First-principles data

TiCr3Al2 (P4/mmm) was studied in PBEsol+SOC, where its total magnetic moment per atom equals 1.11 μB/atom.

Within DFT (PBEsol), MoAu5 (Cmmm) (remark: not the ground state) is found to have a total magnetic moment per atom of 0.29 μB/atom.

Within DFT-LDA, Y2CrN (R-3m) is found to have a total magnetic moment per atom of 0.95 μB/atom.

Within DFT (PBEsol), Cu2MnSiSe2Te2 (Fmm2) is found to have a total magnetic moment per atom of 0.62 μB/atom.

RuCuIr2 (Fm-3m) was studied in DFT (PBEsol) (remark: doubtful: two programs disagree under PBEsol), where its total magnetic moment per atom equals 0.40 μB/atom.

Within DFT (r2SCAN), Mn2RuC6P6 (P-31m) (remark: not the ground state) is found to have a total magnetic moment per atom of 0.67 μB/atom.

TiCd2 (P6/mmm) was studied in DFT (r2SCAN), where its total magnetic moment per atom equals 0.49 μB/atom.

Within r²SCAN+D3(BJ)-ATM, V3Nb3Pt2 (Pmm2) (on the lattice of Ta3Nb3Pt2) is found to have a total magnetic moment per atom of 0.50 μB/atom.

Within PBEsol+SOC, CaLaCoGa (F-43m) (remark: not the ground state) is found to have a total magnetic moment per atom of 0.25 μB/atom.

TiCu3 (Pm-3m) was studied in WC, where its total magnetic moment per atom equals 0.25 μB/atom.

Within sX-LDA, CuGeF6 (P-1) (-0.5% biaxial strain in the (001) plane) is found to have a total magnetic moment per atom of 0.12 μB/atom.

Within BLYP, Mn4STe3 (R3m) (remark: not the ground state) is found to have a total magnetic moment per atom of 2.44 μB/atom.

Within DFT (r2SCAN), BaCoPtP2 (I-4m2) (on the lattice of BaCoNiP2) is found to have a total magnetic moment per atom of 0.22 μB/atom.

Within mBEEF, ZrVI6 (P-31m) (at 2 GPa) (remark: not the ground state) is found to have a total magnetic moment per atom of 0.38 μB/atom.

Mg2Ti3Ag (P4/mmm) was studied in optB88-vdW (remark: doubtful: it relaxed to a cell whose proportions differ from the given one's by over 8%), where its total magnetic moment per atom equals 0.19 μB/atom.

ScSbCr2O6 (R3) was studied in DFT (PBEsol) (remark: not the ground state), where its total magnetic moment per atom equals 0.60 μB/atom.

Co2FeAl (P4/mmm) was studied in hybrid DFT (HSE06), where its total magnetic moment per atom equals 1.35 μB/atom. In the lab, Co2FeAl (Fm-3m) shows a saturation moment per atom of 1.32 μB (low temperature compared to Tc, SQUID magnetometry).

Y3Fe2Zn (P4/mmm) was studied in TASK, where its total magnetic moment per atom equals 0.53 μB/atom.

Within rSCAN, NbMn4Al (F-43m) is found to have a total magnetic moment per atom of 2.03 μB/atom.

Within hybrid DFT (HSE06), MnCu (P4/mmm) (on the lattice of MnPd) is found to have a total magnetic moment per atom of 0.00 μB/atom.

Within PBEsol+SOC, MnRhCoSi (F-43m) is found to have a total magnetic moment per atom of 1.25 μB/atom.

Within hybrid DFT (HSE06), MnIn (P6/mmm) is found to have a total magnetic moment per atom of 2.00 μB/atom.

FrOsF6 (R-3) was studied in DFT (r2SCAN), where its total magnetic moment per atom equals 0.38 μB/atom.

Within LDA (VWN), Sc3VO4Br4 (Fmm2) is found to have a total magnetic moment per atom of 0.17 μB/atom.